Crystal  Space group  Case  Functional  DOS within ~0.2 eV of E_F [states/eV per atom]
NNbZr  #129  (100) face, 8.2 Å thin film  TM  0.709